Calculations on Sc2GaN3 in C2/m with DFT-LDA yield a mean bond length between the Ga site and its 6 nearest neighbours of 2.155 angstrom.

With DFT (PBEsol), we obtain for Y₆GaAlN₈ in #12 a mean bond length between the Ga site and its 6 nearest neighbours of 2.258 angstrom.